Simulation summary

SrLaAgSTe2 in Cmcm, no. 63, (0 1 0)-oriented surface, 14.4 Å thick film / HSE06 / IP 4.18 eV
Pd3Ag2Sn in P2/m, no. 10, (0 0 1)-oriented surface, 20.8 Å thick film / optPBE-vdW (remark: doubtful: it includes the strain energy of another functional's geometry) / surface formation energy 0.95 J/m²
CsLi3TaNb3S12 in R-3, no. 148 / HSE06 / volume 19.7 A^3/atom
Sc2Se3 in Fddd, no. 70, (0 0 1)-oriented surface, 11.4 Å thick film / HSE06 / IP 5.87 eV
Ag2Sn in I4/mmm, no. 139, (1 0 0)-oriented surface, 3.6 Å thick film / PET-OMat-S (machine-learned potential) / surface formation energy 0.61 J/m²
CoPd, thin film exposing the (0001) face, ~8 Å thick ({111} of the parent cubic lattice), outermost Pd replaced by Pt / HSE06 (remark: doubtful: the run may have ended in a false, metastable or unconverged electronic or spin state) / electron work function 5.43 eV
Hf4Ti8Bi3Sb in Cm / r²SCAN / density 9.495 g/cm^3 / average nearest-neighbor distance ⟨dNN⟩ 2.860 Å / lattice constant a 7.919 Å / unit-cell parameter b 7.919 Å / lattice parameter c 10.48 Å / ∠(a, c) of the conventional cell 100.9 °
W6Ag in R-3, no. 148 / HSE06 / electronic density of states near the Fermi level (within about 0.2 eV) 0.383 states/eV per atom